First-principles data

In the lab, V6O13 (C2/m) shows a formation enthalpy of -1062 kcal/mol (298 K). According to r2SCAN+U, V₆O₁₃ in C2/m has an energy of formation of -2.40 eV/atom.

When AgNO3 (Pbca) is measured, the formation enthalpy is -123.1 kJ/mol (298 K). According to r2SCAN meta-GGA, AgNO3 in Ama2 has an energy of formation of -0.28 eV/atom.

According to r2SCANh, Li₂TaSbO₆ in R-3 has a volume of 10.4 Å³/atom.

At the r2SCAN meta-GGA level, Pa₂USi in I4/mcm shows a volume of 21.0 Å³/atom.